DFT results

HSE06 run on Zr substituting for Mo adjacent to V_Se in free-standing monolayer 2H-MoSe2 (remark: such sites, shapes and spins missed their lab check) finished: distance from the Zr atom to its nearest neighbour, Se (charge +1) = 2.59 Å, Bader charge of the Zr atom (charge +1) = 1.77 e, distance from the Zr atom to its nearest neighbour, Se (charge 0) = 2.59 Å, Bader charge of the Zr atom (charge 0) = 1.74 e, net spin moment (charge -1) = 1 μB, distance from the Zr atom to its nearest neighbour, Se (charge -1) = 2.61 Å